First-principles data

* cubic SiZn<sub>4</sub> (No. 229): AM05 DOS within ~0.2 eV of E<sub>F</sub> 0.276 states/eV per atom
* rhombohedral ordered Mg<sub>0.4</sub>Zn<sub>0.6</sub>S<sub>0.2</sub>Te<sub>0.8</sub> (No. 160), +1.5% biaxial (11-20) strain at constant perpendicular cell length: r2SCAN (remark: without LO-TO splitting) top zone-centre optical mode 345 cm-1
* ScSb3Se4TeS (Pm): vdW-DF-cx E<sub>mix</sub> (ref. ScSb<sub>3</sub>Se<sub>4</sub>Te<sub>2</sub> and ScSb<sub>3</sub>Se<sub>4</sub>S<sub>2</sub>, both Pm) 20.51 meV atom⁻¹
* tetragonal BiKNa<sub>2</sub>O<sub>4</sub> (No. 121): PBEsol (remark: without LO-TO splitting) top zone-centre optical mode 605 cm-1
* tetragonal InLaLu<sub>2</sub> (No. 123): MACE-MPA-0 (machine-learned potential) Hill-averaged shear modulus G<sub>H</sub> 23.85 GPa, VRH Young's modulus 61.07 GPa, C11 77.21 GPa, C12 20.79 GPa, C13 40.63 GPa, C33 58.07 GPa
* triclinic Br<sub>5</sub>GaH<sub>2</sub> (No. 1): r2SCAN+D3(BJ) (remark: without LO-TO splitting) top zone-centre optical mode 2395 cm-1
* rhombohedral Al<sub>6</sub>BSb<sub>7</sub> (No. 160): PBEsol incompressibility 57 GPa
* tetragonal Ag<sub>2</sub>CdS<sub>4</sub> (No. 88): PBE0 calculated direct band gap 1.296 eV
* LaFeGe (I41md): HSE12s (remark: not the ground state) DOS within ~0.2 eV of E<sub>F</sub> 0.082 states/eV per atom, spin polarisation near the Fermi level 54.68 %, maximum local spin moment 3.546 Bohr magnetons
* rhombohedral Be<sub>3</sub>Cd<sub>2</sub>Se<sub>7</sub>Zn<sub>2</sub> (No. 160): HSE06 calculated direct band gap 2.190 eV
* tetragonal ordered In<sub>0.25</sub>Ga<sub>0.25</sub>Al<sub>0.5</sub>P (No. 115): PBEsol mean atomic volume 21.5 Å³ per atom
* MgY2Ni2 (Immm), at 1.5 GPa: PBEsol (remark: without LO-TO splitting) top zone-centre optical mode 285 cm-1